Computed values

When Si2GeSn (P-4m2) (-2% biaxial strain in the (001) plane) is calculated with DFT-PBEsol, the C44 is 55.69 GPa, the strain energy is 7.645 meV per atom, the average in-plane stress (tensile positive) is -2.610 GPa, the polycrystalline Poisson's ratio ν (Hill average) is 0.251, the speed of sound (longitudinal, polycrystalline) is 5.633 km s⁻¹ and the S-wave velocity of the polycrystalline material is 3.248 km s⁻¹.
We ran SevenNet-0 (machine-learned potential) on L10 CdPd and found that its C44 is 42.45 GPa, its polycrystalline Poisson's ratio ν (Hill average) is 0.419, its speed of sound (longitudinal, polycrystalline) is 3.675 km s⁻¹, its S-wave velocity of the polycrystalline material is 1.371 km s⁻¹ and its elastic Debye temperature θD is 178.0 K.